Task: estimate the SCAN+rVV10 result for Ag2CdGeTe4 (I-42m, no. 121).
Answer: formation enthalpy -0.13 eV atom⁻¹